DFT results

ZrTaNb4 [C2/m] / r2SCAN / mean Bader basin volume V_Bader of Zr: 16.5 Å^3 / mean Bader basin volume V_Bader of Ta: 20.3 Å^3 / mean Bader basin volume V_Bader of Nb: 18.9 Å^3
rubidium lithium uranium telluride (Rb₂LiUTe₄) [No. 10] / r2SCAN+rVV10 / U-projected spin moment magnitude from a calculation with spin-orbit coupling: 1.55 Bohr magnetons
Sr2MgGa4Sn3 [P-4m2] / r2SCAN / CIELAB lightness L*: 82 / a* coordinate in CIELAB color space: 2 / CIELAB yellow-blue coordinate b*: 0.00 / C*: 2
iridium vanadium telluride (IrVTe₄) [No. 8] / r2SCAN+rVV10 / occupation n_5p per Te atom: 4.2 / mean energy of the filled tellurium 5p states measured from the Fermi level: -3.14 eV